{"compound": "triclinic Zr4Pt2NiPd", "space_group": "No. 1", "system": "P1 order with 56% unlike pairs", "method": "r²SCAN+rVV10", "remark": "doubtful: it includes the strain energy of another functional's geometry", "energy of formation [eV/atom]": -0.87}
{"compound": "monoclinic Ag2CaSiSSe3", "space_group": "No. 8", "method": "HSE06", "remark": "doubtful: it includes the strain energy of another functional's geometry", "energy of formation [eV/atom]": -0.82}